BeLiVO4 [I-4] by r²SCAN (remark: without LO-TO splitting) -> highest zone-center phonon frequency 890 cm⁻¹
WTiRh6 intermetallic [No. 187] by HSE -> calculated band gap 0.00 eV
L12 PtPd3 by SCAN -> volume 14.7 Å³ per atom
Fe3Co2 [Fmmm] by GGA-PBEsol -> lattice constant a 2.792 Å, lattice constant b 3.971 Å, lattice constant c 19.76 Å, density 8.652 g/cm³, mean distance to the nearest neighbour 2.415 Å, mean distance from Co to its 8 nearest neighbours 2.422 Å
V3Fe intermetallic [No. 223] by r2SCAN+rVV10 -> density of states within about 0.2 eV of the Fermi level 0.752 states/eV per atom
ScAgO2 (scandium silver oxide) [No. 194], -1% equibiaxial strain in (0001) by PET-OMAD-S (machine-learned potential) -> energy relative to the unstrained cell 2.001 meV/atom, mean in-plane stress, positive in tension -2.405 GPa
Bi2SeSTe [No. 8] by r2SCAN+D3(BJ) -> volume 29.8 Å³ per atom
BaNaMg2In2 intermetallic [No. 164] by PET-OMat-S (machine-learned potential) -> shear modulus (Hill average) 12.97 GPa, Young's modulus (Hill average) 33.11 GPa, elastic constant C11 50.51 GPa, elastic constant C12 19.62 GPa, elastic constant C13 14.70 GPa, elastic constant C33 31.28 GPa
TiRhCu2 [I4/mmm] by r²SCAN -> density of states within about 0.2 eV of the Fermi level 0.400 states/eV per atom, mean Fermi velocity 4.043 10⁵ m/s
Ta6GaSb [Pm-3] by r²SCAN -> lattice constant a 5.224 Å, density 14.88 g/cm³, mean distance to the nearest neighbour 2.680 Å
NbTa2C2 (niobium tantalum carbide) [No. 166] by PET-OMAD-S (machine-learned potential) (remark: without LO-TO splitting) -> highest zone-center phonon frequency 630 cm⁻¹
HfSi2GeO8 [No. 35] by GAM -> mean electron effective mass 0.46 electron masses
TeSeO6 [No. 155], superlattice period 2 + 2 by GGA-PBEsol -> volume 10.7 Å³ per atom
CdInAsS [No. 160] by HSE -> calculated smallest direct gap 0.882 eV
GeS2 [P41212] by HSE -> density 3.100 g/cm³, mean distance to the nearest neighbour 2.205 Å, lattice constant a 5.939 Å, lattice constant c 8.306 Å, mean distance from the S site to its 2 nearest neighbours 2.229 Å [experiment: GeS2 (orthorhombic, Fdd2): density = 2.94 g/cm³ (287 K)]
ScZrN (scandium zirconium nitride) [No. 187] by rev-vdW-DF2 -> density of states within about 0.2 eV of the Fermi level 0.370 states/eV per atom
LaCuO3 (lanthanum copper oxide) [No. 40] by r²SCAN -> calculated smallest direct gap 1.380 eV
NbRh2Zn intermetallic [No. 123] by LDA (VWN) -> density of states within about 0.2 eV of the Fermi level 0.792 states/eV per atom, mean Fermi velocity 4.791 10⁵ m/s
Mo4SSe7 [No. 156] by HISS+SOC -> calculated band gap 0.00 eV
Y2RuCo3 intermetallic [No. 166], at the lattice parameters of Sc2RuCo3 by PBEsol+SOC -> net magnetic moment 0.25 μB per atom
Sc3Zr2TiCo6 intermetallic [No. 65], +2.4% equibiaxial strain in (001) by r²SCAN (remark: doubtful) -> volume 16.1 Å³ per atom
3R delafossite YCuO2, -2% equibiaxial strain in (11-20) by r²SCAN -> energy relative to the unstrained cell 10.34 meV/atom, mean in-plane stress, positive in tension -5.476 GPa
Ga4TeSe2S [No. 6] by HSE06+D3(BJ) -> formation energy -0.62 eV per atom
NbMn4Mg intermetallic [No. 216] by r²SCAN -> net magnetic moment 2.12 μB per atom
KAgCl2 [P-4m2] by PET-MAD-S 1.6 (machine-learned potential) (remark: doubtful) -> volume 26.7 Å³ per atom
Zr2C [R-3m] by r²SCAN -> density of states within about 0.2 eV of the Fermi level 0.552 states/eV per atom, mean Fermi velocity 3.941 10⁵ m/s, shear modulus (Hill average) 65.16 GPa, Young's modulus (Hill average) 166.3 GPa, elastic constant C11 279.2 GPa, elastic constant C12 67.10 GPa
TiIn6 intermetallic [No. 225] by r²SCAN -> density of states within about 0.2 eV of the Fermi level 0.609 states/eV per atom
AgGaSe2 [P-4m2] by HSE -> calculated band gap 0.90 eV [experiment: AgGaSe2 (I-42d): band gap = 1.8 eV]
Ca4Cu3AuGa2 intermetallic [No. 8], -1% equibiaxial strain in (001) by r2SCAN+SOC -> density of states within about 0.2 eV of the Fermi level 0.451 states/eV per atom, energy relative to the unstrained cell 1.603 meV/atom, mean in-plane stress, positive in tension -1.275 GPa
YRu [P63/mmc] by r²SCAN (remark: without LO-TO splitting) -> highest zone-center phonon frequency 316 cm⁻¹
LaIrGaN (lanthanum iridium gallium nitride) [No. 129] by GGA-PBEsol -> volume 17.0 Å³ per atom
In3BO3 [P63/m] by LDA -> volume 15.5 Å³ per atom